DFT results

At the DFT-LDA level, tin ditelluride (R-3m, #166) (fixed TiTe2 cell) shows an electronic density of states near the Fermi level (within about 0.2 eV) of 0.657 states/eV per atom and an average Fermi velocity of 6.489 10⁵ m/s. According to HSE06 hybrid DFT, SnCd4Se5 (I-4, #82) has a minimum optical phonon frequency ω_min at the Γ point (imaginary modes negative) of 41.34 1/cm.